Compound	Space group	Case	Theory	Remark	Result
GaN capped with Si₃N₄ on its polar surfaces	-	Ga atom (bonded to 4 N at 1.91 to 1.99 Å; 1.9 Å from the defect's centre; 1.3 Å into the GaN from the interface at the N face (000-1) of GaN) at an N dangling bond (backed by three Ga) (charge 0; spin moment 1 μB; 1.0 Å into the GaN from the interface at the N face (000-1) of GaN) in a stack	HSE06 ΔSCF	atoms' shifts narrowly missed their lab check; one small model of the interface; the mean of any spin-split line	Ga 2p BE shift (reference: mean line position inside defect-free GaN) 0.50 eV
entrance-channel complex of the gas-phase SiF₃CH₃ + Al(CH₃)₃ → SiF₂(CH₃)₂ + Al(CH₃)₂F exchange reaction	-	spin multiplicity 1	ωB97M-V//ωB97X-D3(BJ)	not checked against measurements	H(298 K) − ΣH(free reactants, 298 K) -28.5 kJ mol⁻¹
monoclinic zirconia	-	tantalum at the zirconium position complexed with silicon at the zirconium position, charge 0, spin 1/2, about C1 symmetry, nucleus: Zr with 7 O at 2.04 to 2.28 Å, 3.47 Å from the atom with the most spin	HSE06	hardly checked against measurements for such a metal; this charge is never the stable one; the isotropic part lacks core polarization	Zr-91 spin-dipolar hyperfine constant A_dip (A∥ = A_iso + 2A_dip) -1.27 MHz
Nb diffusion along the Σ13 (431)[-111] symmetric tilt grain boundary in bcc Mo	-	-	r²SCAN	this method missed its lab check	migration energy of the Nb–vacancy pair on Mo sites along [-111] 1.62 eV; migration energy of the Nb–vacancy pair on Mo sites along [2-57] 1.89 eV; migration energy of the Nb interstitial or interstitialcy along [-111] 1.67 eV; migration energy of the Nb interstitial or interstitialcy along [2-57] 1.67 eV
SiO₂/4H-SiC stack with (0001) and (000-1) interfaces	-	Si atom (bonded to 3 C at 1.84 to 1.85 Å and 1 F at 1.84 Å; bonded to the added F; 0.9 Å into the 4H-SiC from the interface at the Si face (0001) of 4H-SiC) at an O vacancy with added F (charge +1; 0.9 Å into the amorphous SiO2 from the interface at the Si face (0001) of 4H-SiC) in a stack	r2SCAN ΔSCF on HSE06 geometries	atoms' shifts narrowly missed their lab check; one small model of the interface; the frozen core made Si's shifts 12% too large in test molecules	Si 2p XPS peak shift toward higher binding energy relative to the mean line inside defect-free 4H-SiC 1.91 eV
atomic H adsorbed on Si-terminated tetragonal WSi2(112) precovered with 7.2 Si per nm²	-	1.24 nm² cell	RPBE//rev-vdW-DF2	the same calculation in rev-vdW-DF2 missed its lab check on clean surfaces; the surface itself rearranges; an adsorbed state may be short-lived	formation energy referenced to gas-phase H₂ -0.31 eV; change in adsorption energy relative to the clean surface (positive = weaker binding) 0.21 eV
initially bare amorphous HfO₂ surface with O replaced by 2 F (10.0 per nm²)	-	recoil ejection of HfF from the surface, HfF (bridging ligands included) given a 18.36 eV kick normal to and out of the surface, 3 Hf-O, 2 Hf-F and 1 F-Hf bonds to the surface, Hf lying 3.39 Å below the top atom, 1.19 nm² lateral cell, 0 K, one MD run, desorbing fragment = kicked atoms with retained ligands, minus any that broke loose	r2SCAN molecular dynamics	may be off, as the trajectory didn't conserve energy well; a learned potential made the glass	maximum decelerating force on the outgoing fragment 7.72 eV/Å; Δz of the departing fragment at the maximum restoring force 1.10 Å
amorphous In-Ga-Zn-O (In:Ga:Zn = 3:2:1)	-	O atom (of a hydroxyl; neighbours Ga at 1.93 Å (which has 4 O), In at 2.33 Å (6 O), In at 2.60 Å (6 O); H at 0.973 Å; 0.97 Å from the defect) at interstitial H (charge +1; as a hydroxyl; nearest metals Ga at 2.4 Å, Zn at 2.7 Å, In at 2.7 Å, Ga at 2.8 Å and In at 3.2 Å)	r²SCAN	not checked against measurements; a learned potential made the glass; without the cell's charged background, about 0.2 eV higher per unit of positive charge; with the core hole its sign may differ	initial-state O 1s core-level binding energy shift relative to the O average in the defect-free film 1.47 eV; initial-state contribution to the O 1s binding energy shift, referenced to the same atom with no defect present 1.51 eV
amorphous InGaZnO₄ surface with 6.9 OH groups per nm²	-	band of the Hf-O stretch of O bonded to Hf and In (mixed with the In-O stretch of O bonded to Hf and In; one mode per cell) at the reacting site after the step O-H* + O-HfCl3* → (O)2HfCl2* + HCl (earlier: HfCl4 binds at O-H and loses Cl as HCl), 1.2 nm² per periodic cell	r2SCAN+rVV10	one small patch, and a learned potential made the glass; the product may have lower forms	mean bond length ⟨r⟩ of the stretching bonds 1.869 Å; Cartesian interatomic force constant along the bond 28.8 eV/Å²; contribution of the assigned motion to the band 61 %
tantalum	Im-3m	Ir impurity	RPBE on r2SCAN geometries	the same calculation in r2SCAN missed its lab check	Q_int (equilibrium, from the most stable site) 4.46 eV
reaction Ir(acac)(CO)2* → Ir(CH3C(O)CHC(CH2)O)(CO)2* + H* on Ir(100)	-	acac: acetylacetonate	RPBE//rev-vdW-DF2	this method puts whole depositions too far uphill	reaction energy with each species adsorbed separately -0.62 eV
cristobalite-like germanium diselenide	I-42d	carbon at the selenium position	HSE06	the host's gap may be too narrow	charge-state transition level (+1/-1) referenced to the VBM 0.85 eV; charge-state transition level (+1/-1) under the CBM 1.59 eV
tin cluster (n = 5) on a monolayer MoSe₂ support	-	minimum-energy configuration found, non-reacted with the surface	r2SCAN+rVV10	this method missed its lab check	energy gain per atom on clustering of isolated adatoms (positive if clustering is favorable) 1.53 eV; ΔE for detaching one adatom to infinite separation on the surface 2.08 eV; cluster binding energy per atom with respect to atoms in vacuum (> 0 if bound) 2.65 eV; energy cost of dividing into two surface-bound clusters with 3 and 2 atoms 2.65 eV
ZrSiO₄ (amorphous)	-	reaction Si-O + NH3 → Si-NH2 + H-O of one molecule with one Si-O bond, for cleavage of one typical Si–O bond of length 1.64 Å, Si center bound to 4 O, departing O bound to 1 Si and 2 Zr, angles at O of 113° and 132° to the bond	transition-state theory on r2SCAN+rVV10	not checked against measurements; a learned potential made the glass; other bonds change too; the search is unsure in glasses with a metal; includes the molecule's move from another atom, where it may react more easily; rough, as the saddle's unstable mode wasn't resolved; no tunnelling or back reaction	log10 of the reaction rate constant k in s⁻¹ at 400 °C, starting from the molecular precursor state beside the bond -11.6; log10 of the reaction rate constant k in s⁻¹ at 900 °C, starting from the molecular precursor state beside the bond -1.5
dissociation of adsorbed SiHCl₃ into adsorbed SiHCl₂ and Cl on Br-covered, Si-terminated tetragonal MoSi₂(112) (6.5 Br nm⁻²)	-	slab cell with a surface area of 1.24 nm²	optB88-vdW//rev-vdW-DF2	the same calculation in rev-vdW-DF2 missed its lab check on clean surfaces' barriers; the surface itself rearranges; the layer rearranges into a lower form than its reference; the layer has a lower arrangement that the search missed; the barrier may be too high, as the path starts above the reactants' lowest state; counts from the reactant's rearranged layer; the top may be too high, as its layer is in a higher form than the reactant's	forward barrier Ea,fwd, referenced to the adsorbed reactant 2.28 eV
H substituting for one Ru atom in the outermost plane of stepped Ru(10-15)	-	vacancy formation included, H at the side of the vacancy	rev-vdW-DF2	-	height h of H above the top atoms of the bare surface 0.67 Å; off-center displacement of H 1.83 Å; nearest H–Ru separation 1.81 Å; net Bader charge of H -0.25 e; greatest distance moved by a host atom 0.09 Å
initially bare InP(110), after adsorbing 1.4 Br per nm²	-	reaction HBr(g) → Br(surface) + 1/2 H2(g), 1.47 nm² cell	r2SCAN+rVV10	this method missed its lab check on metals	mean differential reaction energy over the range from zero to this coverage -0.95 eV
zinc-blende gallium arsenide	-	iridium at the gallium position, charge 0, spin 1, about Cs symmetry, nucleus: Ir with 4 As at 2.38 to 2.41 Å, part of the defect and with the most spin	DD-PBE0 on HSE06 geometries	transition-metal guests' couplings missed their lab check; the ground state is unsure; much of the isotropic part may be the PAW potential's error; the PAW potential made test molecules' isotropic parts too large; the orbital term is left out, and may be large; the isotropic part lacks core polarization	¹⁹³Ir isotropic hyperfine parameter a -25.5 MHz
the gas-phase ligand exchange ZnH(C2H5) + SiH4 → ZnH2 + SiH3CH2CH3	-	-	transition-state theory with Eckart tunneling on r2SCAN-D4//ωB97X-D3(BJ)	not checked against measurements	common logarithm of the high-pressure limiting rate coefficient in cm³ molecule⁻¹ s⁻¹ at 100 °C -29.7; common logarithm of the high-pressure limiting rate coefficient in cm³ molecule⁻¹ s⁻¹ at 200 °C -26.2; common logarithm of the high-pressure limiting rate coefficient in cm³ molecule⁻¹ s⁻¹ at 300 °C -23.9; common logarithm of the high-pressure limiting rate coefficient in cm³ molecule⁻¹ s⁻¹ at 400 °C -22.2
clean CoSi₂(111) surface with Si–Co–Si trilayer termination	-	I atom (in HfI3; bonded to Hf, and to Si of the surface; one of 2 alike) of reacted HfI4 (split into HfI3 (on Co and Si) and I (on Co and Si)), 0.91 nm⁻² coverage	PBEsol ΔSCF on r2SCAN+rVV10 geometries	not checked against measurements; other products may be lower	I 3d5/2 binding energy shift relative to I bonded to Hf in gas-phase HfI₄ (work function of the adsorbate-free surface added) -1.80 eV
hexagonal lanthanum oxide	P-3m1	lanthanum monovacancy complexed with nitrogen at the oxygen position, charge -3, spin 1/2, on the O site with 6 La at a mean 2.73 Å, about C1 symmetry, nucleus: O with 4 La at 2.35 to 2.46 Å, 4.32 Å from the atom with the most spin	PBEsol on HSE06 geometries	-	¹⁷O A_iso -0.77 MHz; axial component of the ¹⁷O hyperfine tensor, (A∥ − A_iso)/2 -0.99 MHz; CQ(¹⁷O) -0.60 MHz; Voronoi spin population of the atom 0.006 electrons
La/W co-substituted Pca2₁ ZrO₂ (La on 6.25% of cation sites, W on 3.12% of cation sites)	-	stress-free cell, one SQS of composition Zr₂₉La₂WO₆₄, uniform +P to -P reversal, polar ↔ spacer layers	LDA	the same calculation in r2SCAN+rVV10 missed its lab check; real films switch at far lower fields	intrinsic Ec from the steepest slope of the path (forward) 7.5 MV/cm; homogeneous-switching coercive field from the path's steepest slope, backward 7.7 MV/cm
TiSi₂O₆ (amorphous)	-	one Ar atom, at one cell's bottleneck, in a ring of 3 Ti, 4 Si and 7 O atoms, centred 2.19 Å from the nearest atom of the undisturbed glass, closest contact Ar to O 2.59 Å	r2SCAN+rVV10	a learned potential made the glass	hopping distance for the barrier crossing 6.6 Å; net displacement of the most displaced host atom in the barrier-crossing event 0.8 Å; saddle-point energy of that single hop relative to its higher-energy endpoint (lower-precision settings) 1.09 eV; saddle-point energy of that single hop relative to its lower-energy endpoint (lower-precision settings) 1.23 eV
the reaction Ru(acac)2(CO)2* → Ru(acac)(CO)2* + acac* on Al/Ru-terminated RuAl(110)	-	acac: acetylacetonate	harmonic transition-state theory on RPBE//rev-vdW-DF2	DFT didn't follow the whole path; the reactant is unbound in this method, so this means little	log10 of the forward rate constant in s⁻¹ at 200 °C 6.9; log10 of the forward rate constant in s⁻¹ at 300 °C 8.0; log10 of the forward rate constant in s⁻¹ at 400 °C 8.8
niobium trialuminide	I4/mmm	vacancy-mediated migration of magnesium, on the Al sublattice, in a pair with one Al vacancy	r²SCAN	not checked against measurements	vacancy–solute binding energy, positive for attraction -0.05 eV
wurtzite gallium nitride	-	manganese at the gallium position complexed with arsenic at the nitrogen position, charge 0, spin 2, about C3v symmetry, nucleus: Ga with 4 N at 1.92 to 1.96 Å, 3.26 Å from the atom with the most spin, mean of 6 alike	HSE06	the isotropic part lacks core polarization	⁶⁹Ga isotropic hyperfine coupling 16.7 MHz; dipolar hyperfine coupling T(⁶⁹Ga) (A∥ = A_iso + 2T) 1.04 MHz
V_O–H complex near the m-HfO₂(001)/a-SiO₂ interface	-	distance from interface 1 into the amorphous SiO₂: 0.6 Å	TASK	one site in one model; a metastable level in HSE06; its rebonding leaves an atom further out short of a bond; the same calculation in HSE06 missed its lab check	trap level Et(0/-1) above EV of monoclinic HfO₂ 4.29 eV
rhenium	P6₃/mmc	freestanding (0001) thin film (t = 2.9 nm), 13-atomic-layer film with current flowing along [11-20] at 300 K	RPBE on rescaled r2SCAN geometries	not checked against measurements; a lower magnetic state may have been missed	ballistic Landauer conductance per width 40.8 G₀/nm; Sharvin conductance per unit area 1.08 ×10¹⁵ S/m²; ballistic conductance per unit area relative to bulk 0.981; conductivity normalised by its bulk value at the same constant τ 0.954
reaction TaH3(cyclo[CCHCHCHCH])(Cp)* → TaH3(Cp)* + cyclo[CCHCHCHCH]* on N-terminated ε-TaN(10-11)	-	-	harmonic transition-state theory on rev-vdW-DF2	this method missed its lab check on barriers; the saddle has no imaginary mode on a rigid slab; the barrier may be too low, as DFT didn't follow the whole path	log10(k_rev/s⁻¹) at 300 °C, per site at unit coverages 0.2
the gas-phase insertion YCl3 + SiCl2 → Y(SiCl3)Cl2	-	-	collision-limit rate theory on ωB97M-V//ωB97X-D3(BJ)	this method missed its lab check on rates; no saddle was found, and the real rate may be far lower; a species has a lower isomer; may be far slower at low pressure; the bond is only partly broken in the product	base-10 logarithm of an upper limit to the limiting high-pressure rate constant k∞ in cm³ molecule⁻¹ s⁻¹ at 100 °C -9.6; base-10 logarithm of an upper limit to the limiting high-pressure rate constant k∞ in cm³ molecule⁻¹ s⁻¹ at 200 °C -9.5; base-10 logarithm of an upper limit to the limiting high-pressure rate constant k∞ in cm³ molecule⁻¹ s⁻¹ at 300 °C -9.5; base-10 logarithm of an upper limit to the limiting high-pressure rate constant k∞ in cm³ molecule⁻¹ s⁻¹ at 400 °C -9.5
clean Rh(111)	-	Si atom (bonded to 3 Rh of the surface) of intact adsorbed SiH2, 1.01 nm⁻² coverage	r2SCAN on r2SCAN+rVV10 geometries	partly dissociated, with a bond stretched by over 18%; at best metastable, as a reacted form is lower	Bader effective charge of silicon in the ground state 1.10 e; Bader charge on core-ionised Si, counting the hole's positive charge 0.29 e; core-hole-induced increase in the adsorbate's Bader electron count (overestimates CT) 1.81
alpha-alumina	R-3c	zinc at the aluminum position complexed with yttrium at the aluminum position, charge 0, spin 1/2, about C1 symmetry, nucleus: Y with 8 O at 2.07 to 3.04 Å, part of the defect, 4.19 Å from the atom with the most spin	HSE06	the isotropic part lacks core polarization	⁸⁹Y isotropic hyperfine coupling constant -7.78 MHz; axial component b of the ⁸⁹Y hyperfine tensor (where A∥ = a + 2b) -2.60 MHz